Computed values

## PrOI (001) (P4/nmm) on Ge (110) (Fd-3m), fit 4
r2SCAN+rVV10 results
work of separation: 0.213 J m-2
minimum interfacial distance: 3.76 Å
interface dipole potential: -0.230 eV

## PtIn2 (111) (Fm-3m) on TiO2 (112) (I41/amd)
r2SCAN+rVV10 results
remark: this method failed a lab check: work of separation
work of separation: 0.606 J m-2